DFT-r2SCAN predicts that the (110) surface plane of tetragonal Pd4AuZn5 (P4/mmm) (d_slab = 6.1 Å) has a specific surface energy of 1.34 J m-2. DFT-HSE06 gives the (100) surface plane of tetragonal LaRh2Si2N (I4/mmm) (d_slab = 8.0 Å) (remark: doubtful: it includes the strain energy of another functional's geometry) a specific surface energy of 1.85 J m-2. DFT-PBEsol gives the (001) surface plane of tetragonal Ag5Se4 (I4/m) (d_slab = 8.6 Å) a specific surface energy of 0.21 J m-2. DFT-r2SCAN gives the (010) surface of MoRuGe4 (P21/m) (3.5 Å film) a specific surface energy of 1.37 J m-2.